Computed values

Calculations on MoOF₄ adsorbed on the Mo(110) surface precovered with 10.7 × 10^14 CO/cm² (1.12 nm² cell) with rev-vdW-DF2 (remark: a ligand has nearly left the adsorbed molecule) yield a smallest bond length between F of the adsorbate and Mo of the surface of 2.15 angstrom, a d_max(Mo-F) within the adsorbate of 2.45 angstrom and a length of the Mo–O bond in the adsorbed state of 1.66 angstrom.